SnNi2Co2Mn2Ge (#47) / DFT-r2SCAN / compression modulus: 167 GPa
Ac3BC2N(011) slab (#10) / DFT-r2SCAN / workfunction: 2.76 eV
Al4CuNi3 (#229), neutral Cu-site vacancy / DFT-r2SCAN / change in net magnetic moment per vacancy: 0.00 μB
aluminum phosphide (AlP) (#129) / G₀W₀@r2SCAN / calculated smallest direct gap from G0W0 with spin-orbit coupling: 1.79 eV / calculated G₀W₀+SOC gap difference Eg(direct) − Eg(fundamental): 0.15 eV
Bi3PbIn4(103) slab (#140) / r2SCAN+rVV10 / workfunction: 4.15 eV
BaGeAs2O6 (Pa-3), (110) surface / DFT-r2SCAN / ionization potential: 5.32 eV
Rh4SmB4(001) slab (#137) / BEEF-vdW, on RPBE's structures / H adsorption energy (BEEF-vdW): -0.50 eV / ΔE_CH3* (BEEF-vdW): 0.23 eV / ΔΔE_ads(H − CH3) from DFT with BEEF-vdW: -0.73 eV
Hf3CsN4 (#194) / DFT-r2SCAN / elastic shear modulus: 90 GPa / E-modulus: 225 GPa